r2SCAN+rVV10 gives a substrate-free HfO₂ film with a thickness of 6 cation layers, cut parallel to the (111) plane of the polar Pca21 crystal (P ∥ c, 1 OH⁻ (positive face) and 1 H⁺ (negative face) per 45 Å² cell, with 2 Y in place of Hf and 1 missing O, dopants in the midplane layers) (remark: not checked against measurements) a ⟨ECoN⟩ of Y of 7.75, an average Y bond length of 2.346 Å, a mean Y Bader charge of 2.26 e, a shortest Y–Y distance of 3.54 Å, a nearest oxygen vacancy–yttrium distance of 3.40 Å and an average bond vector change in regions remote from the dopants of 0.12 Å.

r2SCAN gives magnesium-doped cubic BN (space group F-43m), 6.25% B-site substitution, 5.3×10²¹ cm⁻³ (periodic neutral impurities, r2SCAN lattice of the undoped host) (remark: not checked against measurements) a Δ(EV − EF) due to SOC for the undoped host with rigid bands at the same hole concentration p of 0.007 eV.

RPBE gives a single W adatom on the Si-terminated C11b WSi₂(001) surface (bulk-truncated surface, most stable termination) (remark: not checked against measurements; its lowest form is W on Si's site plus Si adatom; this ideal face wouldn't be stable in equilibrium; may not be converged with the cell's size) an effective formation energy at 300 °C relative to the stoichiometric bulk crystal of 1.24 eV.

G0W0@r2SCAN + r2SCAN relaxation energies gives an interstitial nitrogen atom in sphalerite (zinc sulphide) (remark: a lower state may be missing; the host's gap may be too narrow; not converged with the cell's size; not checked against measurements) a trap level Et − Ev (0/−1) of 2.73 eV.

PBEsol on HSE06 geometries predicts that an interstitial titanium atom in germanium-I (at the measured lattice, charge +1, spin 3/2, about Td symmetry, nucleus: Ge with 4 Ge at 2.43 to 2.52 Å and 1 Ti at 2.57 Å, 2.57 Å from the atom with the most spin, mean of 4 alike) has a Voronoi atomic spin population ρ of 0.054 electrons.

rev-vdW-DF2 predicts that CHOH on F/Ru(0001) at an F precoverage of 11.8 atoms/nm² (lateral cell area: 1.02 nm²) has a sum of net atomic Bader charges over the adsorbate of 0.43 e, a change in work function due to adsorption of -0.42 eV and a highest harmonic wavenumber of the adsorbate of 2958 cm-1.

transition-state theory on RPBE gives a single Hf adatom at a close-packed step of fcc Co(100) (remark: the same calculation in r2SCAN+rVV10 missed its lab check on barriers; the adatom is metastable, as it's lower once it enters or rearranges the surface) a rate constant k(25 °C) per path for hops along the step's lower edge of 4.8e+08 s⁻¹, a rate constant k(100 °C) per path for hops along the step's lower edge of 2.3e+09 s⁻¹, a rate constant k(250 °C) per path for hops along the step's lower edge of 1.4e+10 s⁻¹ and a rate constant k(400 °C) per path for hops along the step's lower edge of 3.8e+10 s⁻¹.

HSE06-D3(BJ)//r2SCAN+rVV10 gives the reaction AsH3(g) + Cl* → AsH2* + HCl(g) (exchange with a surface group; the molecule's H atom bonds to the surface group's Cl atom, and the rest of the molecule stays on the surface) at a surface Ga atom on otherwise clean α phase of the c(4×4) reconstruction of GaAs(001) (H on a neighbouring As, middle dimer of its block, 1.28 nm² cell) (remark: not checked against measurements) a ΔE_ads before reaction (negative if bound) of -0.82 eV, a reaction energy ΔE, separated reactants → separated products of 0.35 eV and an energy of the adsorbed products relative to the separated reactants, before desorption of 0.50 eV.

r2SCAN with semicore states predicts that an O atom (bonded to 3 Ga at 1.83 to 1.90 Å) in amorphous indium-gallium oxide (1:5 In:Ga) (quenched structure 7, no defects) (remark: such values missed their lab check; a learned potential made the glass) has a ¹⁷O quadrupolar coupling constant C_Q of 5.23 MHz.

r2SCAN with semicore states gives a Zn atom (bonded to 4 O at 1.90 to 2.06 Å) (the lower in coupling of 2 such) in amorphous indium-zinc oxide (1:2 In:Zn) (quenched structure 5, no defects) (remark: such values missed their lab check; a learned potential made the glass) a C_Q (e²qQ/h) of ⁶⁷Zn of 18.6 MHz.

transition-state theory on ωB97M-V//r2SCAN+rVV10 gives the reaction O-AlMe2* + N2O → O-AlMe(OMe)* + N2 (oxidant's insertion; following O-H* + AlMe3 → O-AlMe2* + CH4; the grafted Al is bonded to one O and one OH of the surface) on OH-terminated α-Al₂O₃(0001) with a bridging-OH coverage of 15.3 per nm² (lateral cell area of 1.37 nm²) (remark: not checked against measurements) a log10 k_ads→TS (k in s⁻¹) at 300 °C of -4.8 and a log10 k_ads→TS (k in s⁻¹) at 400 °C of -2.3.

LDA on r2SCAN+rVV10 geometries predicts that a free-standing ZrO₂ slab (parent phase: monoclinic P21/c, orientation: (001), cation layers: 6) (2×1, no adsorbates, 2 Y_Zr + 1 V_O / 54 Å², dopants in the outermost cation layer) (remark: the same calculation in r2SCAN+rVV10 missed its lab check; the doped film is only metastable with the dopants in the middle) has an energy change on moving Y from the middle of the film to this layer (negative if favorable) of -0.589 eV per Y.

r2SCAN gives an O atom (neighbours Zn at 1.97 Å (which has 4 O), In at 2.15 Å (4 O), In at 2.22 Å (6 O), In at 2.34 Å (6 O); 2.69 Å from the defect) at an O vacancy (charge +2; the missing O was bonded to 3 In; nearest metals In at 2.0 Å, In at 2.5 Å, In at 3.4 Å, In at 3.5 Å and In at 3.7 Å) in amorphous In-Zn oxide (In:Zn = 2:1) (remark: not checked against measurements; a learned potential made the glass; without the cell's charged background, about 0.2 eV higher per unit of positive charge; with the core hole its sign may differ) an initial-state O 1s core-level shift (CLS) from the mean O binding energy in the defect-free film of 0.45 eV and a change in the atom's initial-state O 1s binding energy on introducing the defect of 0.65 eV.

DD-PBE0 on HSE06 geometries gives hafnium-site lead in monoclinic hafnia (charge +1, spin 1/2, about C1 symmetry, nucleus: O with 2 Hf at 2.05 to 2.16 Å and 1 Pb at 2.10 Å, 2.85 Å from the atom with the most spin) a Fermi contact hyperfine coupling a_iso of ¹⁷O of -2.98 MHz, an anisotropic ¹⁷O hyperfine coupling constant b (A∥ = a + 2b) of -4.57 MHz, a quadrupolar coupling constant χ of oxygen-17 of -4.86 MHz and a Voronoi atomic spin population ρ of 0.023 electrons.

r2SCAN predicts that an O atom (bonded to 1 In and 2 Ga; 3.73 Å from the defect) at interstitial H (charge +1; as a hydroxyl; nearest metals Ga at 2.4 Å, Zn at 2.5 Å, In at 2.6 Å, In at 2.8 Å and Zn at 3.4 Å) in amorphous In-Ga-Zn-O (In:Ga:Zn = 1:4:1) (remark: not checked against measurements; a learned potential made the glass; without the cell's charged background, about 0.2 eV higher per unit of positive charge; with the core hole its sign may differ) has an initial-state O 1s core-level shift (CLS) from the mean O binding energy in the defect-free film of 0.26 eV and a change in the atom's initial-state O 1s binding energy on introducing the defect of 0.14 eV.

r2SCAN-D4//ωB97X-D3(BJ) gives the gas-phase protolysis TaH2(CH3O)3 + H2 → TaH3(CH3O)2 + CH3OH (remark: the same calculation in ωB97M-V missed its lab check on transition metals' reaction enthalpies) an enthalpy of reaction at 298 K of 153.0 kJ mol⁻¹.

transition-state theory with Eckart tunneling on ωB97M-V//ωB97X-D3(BJ) gives vapor-phase SiF₂ insertion into a bond of MoBr₄ producing Mo(SiBrF₂)Br₃ (remark: this method missed its lab check on rates; in ωB97M-V at 300 °C it's limited by collisions, so only an upper bound; a lower saddle may exist; overstated, as the saddle lies below the reactants; may be far slower at low pressure) a base-10 logarithm of the high-pressure-limit probability of reaction per collision at 100 °C of 0.0, a base-10 logarithm of the high-pressure-limit probability of reaction per collision at 200 °C of 0.0, a base-10 logarithm of the high-pressure-limit probability of reaction per collision at 300 °C of -0.1 and a base-10 logarithm of the high-pressure-limit probability of reaction per collision at 400 °C of -0.5.

LAK on r2SCAN geometries gives an O atom (bonded to 4 In; 2.63 Å from the defect) at an O vacancy holding one H (charge +1; as H on metal; the missing O was bonded to 4 In; nearest metals In at 2.3 Å, In at 2.4 Å, In at 2.5 Å, In at 2.6 Å and In at 3.5 Å) in amorphous In2O3 (remark: such values missed their lab check; a learned potential made the glass) a ¹⁷O quadrupolar coupling constant C_Q of -1.66 MHz.

PBEsol ΔSCF on HSE06 geometries predicts that a Zr atom (bonded to 6 O at 1.99 to 2.61 Å and 1 Cl at 3.13 Å; bonded to the added Cl; 1.5 Å into the orthorhombic Hf0.5Zr0.5O2 from the interface) at an O vacancy with added Cl (charge +3; 0.5 Å into the amorphous SiO2 from the interface) in a stack of o-Hf₀.₅Zr₀.₅O₂(100) on a-SiO₂ (remark: atoms' shifts narrowly missed their lab check; one small model of the interface; the alloy is an ordered stand-in; a final state kept from drawing electrons into an empty level) has a Zr 3d CLS vs. the same atom with the defect absent of 0.65 eV, a Zr 3d chemical shift due to initial-state effects, relative to the same atom in the defect-free system of 0.70 eV and a final-state component of the Zr 3d CLS vs. the same atom in the defect-free cell of -0.05 eV.

TASK gives nitrogen on the oxygen site near the interface of a-HfO₂ on a-InGa₃Zn₂O₈ (at a depth of 0.6 Å in amorphous InGa₃Zn₂O₈ from interface 1, with 1 Ga, 1 Hf and 1 Zn nearest neighbors) (remark: one site in one model; includes a wider rearrangement of the stack; not converged with the cell's size; an unsure charge correction; the same calculation in HSE06 missed its lab check) an effective U for charge state +4 of -0.82 eV.

transition-state theory on RPBE with PBEsol's prefactor predicts that a lone Zr ad-atom on Pd(100) (remark: the same calculation in r2SCAN+rVV10 missed its lab check on barriers; the program warned about an electronic state; the slab's magnetism may be an artefact) has a k_hop per path along the easiest direction (T = 25 °C) of 2.1e-08 s⁻¹, a k_hop per path along the easiest direction (T = 100 °C) of 0.00023 s⁻¹, a k_hop per path along the easiest direction (T = 250 °C) of 9.7 s⁻¹ and a k_hop per path along the easiest direction (T = 400 °C) of 3500 s⁻¹.

r2SCAN predicts that an H atom (neighbours Ga at 1.62 Å (which has 3 O), Zn at 1.96 Å (4 O); nearest O at 2.50 and 2.75 Å) at an O vacancy holding one H (charge 0; as H on metal; the missing O was bonded to 1 In, 1 Ga and 2 Zn; nearest metals Ga at 2.0 Å, In at 2.1 Å, Zn at 2.1 Å, Ga at 2.9 Å and Zn at 3.3 Å) in amorphous InGaZnO4 (cooled at 3 K/ps) (remark: not checked against measurements; a learned potential made the glass; this form is never the stable one in HSE06) has a Fermi contact term of the ¹H hyperfine interaction of 37.1 MHz, a principal value of A(¹H) with the smallest magnitude of 32.9 MHz, a second-strongest principal hyperfine coupling to the hydrogen-1 nucleus of 35.2 MHz and a largest-magnitude principal value of the ¹H hyperfine tensor of 43.1 MHz.

r2SCAN predicts that Si on Hf's site next to a vacancy of O in HfZrO4 [Pc] (on the O site with 2 Hf + 1 Zr neighbours at a mean 2.11 Å, net spin 0 μB at charge +2 and 1 μB at charge +1) (remark: one charge is never the lowest (negative U); such energies were too low in their lab check) has a vertical electron photoionization energy of the defect in charge state +1 of 2.26 eV.

r2SCAN gives an interstitial oxygen atom in trigonal divanadium nitride [P3̄1m, No. 162] (in equilibrium with H₂O and H₂ at 1 bar each, compound phases excluded) (remark: not checked against measurements) a log₁₀ solubility of O (O/host atomic ratio) at 400 °C of -2.1 and a log₁₀ solubility of O (O/host atomic ratio) at 800 °C of -2.0.